Mg2Zn2S3Se(11-20) surface (space group P3m1, trigonal), 9.9 Å thick film / PBEsol / calculated smallest valence-to-conduction band gap at the same k-point 2.435 eV
YAl2N3(110) surface (space group Cmc21, orthorhombic), 10.0 Å thick film / PBEsol / ionization energy 3.79 eV
Ge2Sb2Te5 (space group Cm, monoclinic), neutral missing antimony atom (v_Sb) (site 1 of 2), 36-site supercell / PBE / average outward displacement of the defect's nearest neighbors 0.030 angstrom / maximum host-atom displacement 0.472 angstrom
ZnCdO2 (space group P-4m2) / PBEsol / bulk modulus K 123 GPa
MgZn3O4 (space group I-42m, tetragonal), indium substituting for zinc (In_Zn) (site 2 of 2), substitution level 1/12 / PBE / lattice parameter along the a axis 4.661 angstrom / c lattice constant 9.318 angstrom / average bond length at the dopant site (4 nearest neighbors) 2.123 angstrom / ΔV/V (per-atom volumes) 2.641 %
AlBN2, carbon substituting for nitrogen (C_N) (next to 2 B) in a sheet, substitution level 1/16 / HSE06 / calculated gap between the highest occupied and lowest unoccupied levels 2.600 eV / maximum local spin moment 0.339 μ_B
InGa4Sb5(11-20) surface (space group R3m, rhombohedral), 4.4 Å thick film / PBEsol / γ_surf 0.43 J/m^2
Sc3InN4 (space group P4/mmm, tetragonal) / PBEsol / lattice parameter along the a axis 3.185 angstrom / c lattice constant 9.076 angstrom / crystallographic density Dx 5.513 g cm⁻³ / average nearest-neighbor distance 2.222 angstrom / minimum nearest-neighbour distance 2.190 angstrom
WZ GaAs(11-20) surface, 4.0 Å thick film / HSE06@PBE / calculated electronic band gap 2.41 eV; vs observed: GaAs (phase not stated): band gap = 1.43 eV (low-temperature grown)
CaF2 (space group Fm-3m), Cl substituting for F, 1 in 32 / r²SCAN0+D4 / calculated max. energy gap near EF 9.255 eV / calculated gap between the highest occupied and lowest unoccupied levels 9.255 eV; vs observed: undoped CaF2 (Fm-3m): band gap = 11.6 eV
HgIn (space group R-3m, rhombohedral), lead substituting for indium (Pb_In), substitution level 1/16 / PBEsol (remark: doubtful: the k-mesh, or the interpolation on it, may be too coarse) / DOS within ~0.4 eV of EF 0.397 states/eV per atom
ScZn2Te3H (space group P-6m2), (11-20) surface, 3.9 Å film / PBEsol / γ_surf 0.18 J/m^2
ScNi2 (space group Fd-3m, cubic), calcium substituting for scandium (Ca_Sc), substitution level 1/8 / PBEsol / DOS within ~0.4 eV of EF 0.792 states/eV per atom
La2Pt3AuSi4 (space group C2) / AM05 / DOS within ~0.4 eV of EF 0.411 states/eV per atom
PtZnSn2 (space group P-3m1), (10-10) surface, 7.6 Å film / PBE / average nearest-neighbor distance 2.666 angstrom / slab thickness between the outermost nuclei 5.965 angstrom / minimum nearest-neighbour distance 2.611 angstrom
YScAl2O6 (space group R3, rhombohedral) / AM05 / average volume per atom 10.6 Å^3/atom